r2SCAN meta-GGA run on Lu2Sc3S6 (C2/m, no. 12) finished: volume per atom = 19.9 A^3/atom
r2SCAN meta-GGA run on AgCuSbS4 (Imma, no. 74) finished: volume per atom = 20.7 A^3/atom
r²SCAN+rVV10 run on ordered K0.25Na0.75Br (Cmmm, no. 65) finished: volume per atom = 28.0 A^3/atom
r2SCAN meta-GGA run on LiMgGaF6 (P42nm) finished: volume per atom = 10.5 A^3/atom
r2SCAN meta-GGA run on Ta4Nb4Pt (I4/mmm, no. 139) finished: volume per atom = 17.6 A^3/atom
r²SCAN+rVV10 run on Au2GeTe2 (P21/c) finished: volume per atom = 28.7 A^3/atom
r²SCAN+rVV10 run on Ba4SnTe5 (I4/mmm) finished: volume per atom = 41.1 A^3/atom
r2SCAN meta-GGA run on BaSnF4 (R-3m) finished: volume per atom = 18.1 A^3/atom